{"formula": "amine-functionalized monoclinic HfO2(001) bearing 3.8 bridging NH2 and 3.8 bridging OH groups per square nanometer", "case": "reaction MoO2Cl2 → MoO2Cl(H)* + Cl* (addition of the surface's O-H to its oxo ligand, with what it took from the surface in brackets, in which further bonds part too), 1.06 nm² cell, gas at 10 Pa", "xc": "transition-state theory on HSE06-D3(BJ)//r²SCAN+rVV10", "remark": "r2SCAN+rVV10 missed its lab check on sticking probabilities; a lower path may exist; the saddle may be that of another motion; the slab has a lower form; with estimated vibrations", "log10 of the rate constant of the reaction from the adsorbed state in s⁻¹ (250 °C)": -1.0}
{"formula": "methylated a-SiO2 (SiOCH model) with 2.8 Si-CH3 and 1.4 OH per nm²", "case": "reaction O-[C3H9Si]* + NiCp2 → O-Ni(C5H5)* + [C3H9Si]C5H5 (NiCp2 = bis(cyclopentadienyl)nickel) at a full inhibitor layer of (dimethylamino)trimethylsilane (bound by SiMe3(NMe2) + H* → SiC3H9* + C2H7N; 0.7 per nm²), 1.45 nm² cell, gas at 10 Pa", "xc": "transition-state theory on optB88-vdW//r²SCAN+rVV10", "remark": "not checked against measurements; an unconfirmed saddle; its electronic state is in doubt; one patch of a glass that a learned potential made; the slab may have a lower form; with estimated vibrations", "log10 of the rate constant of the reaction from the adsorbed state in s⁻¹ (250 °C)": -13.7}
{"formula": "clean (110) facet of W", "case": "reaction Ta(NMe2)5 → Ta(NMe2)4* + NMe2* (Ta(NMe2)5 = pentakis(dimethylamido)tantalum) at a full inhibitor layer of aniline (bound by aniline → C6H6N* + ½ H2; 2.7 per nm²), 1.48 nm² cell, gas at 10 Pa", "xc": "transition-state theory on optB88-vdW//r²SCAN+rVV10", "remark": "not checked against measurements; with estimated vibrations", "log10 of the rate constant of the reaction from the adsorbed state in s⁻¹ (250 °C)": -16.6}
{"formula": "bare Ru(0001)", "case": "reaction Ru(tmm)(CO)3 → C7H5O3Ru* + H* (by C-H scission; Ru(tmm)(CO)3 = tricarbonyl(trimethylenemethane)ruthenium) at a full inhibitor layer of 1-hexene (bound by BuCHCH2 → C6H11* + ½ H2; 4.4 per nm²), 1.57 nm² cell, gas at 10 Pa", "xc": "transition-state theory on rev-vdW-DF2//r²SCAN+rVV10", "remark": "not checked against measurements; an unconfirmed saddle; the inhibitors move aside, over an unknown barrier; with estimated vibrations", "log10 of the rate constant of the reaction from the adsorbed state in s⁻¹ (250 °C)": -8.2}
{"formula": "clean (111) facet of Cu", "case": "reaction Ru(EtCp)2 → Ru(EtCp)* + EtCp* (Ru(EtCp)2 = bis(ethylcyclopentadienyl)ruthenium) at a full inhibitor layer of butylsilane (bound by SiH3(nBu) → SiC4H11* + ½ H2; 6.1 per nm²), less one molecule per cell,, 1.48 nm² cell, gas at 10 Pa", "xc": "transition-state theory on rev-vdW-DF2//r²SCAN+rVV10", "remark": "not checked against measurements; a surface atom is drawn up, over an unknown barrier; from a constrained structure, not a true saddle; its electronic state is in doubt; with estimated vibrations", "log10 of the rate constant of the reaction from the adsorbed state in s⁻¹ (250 °C)": -34.5}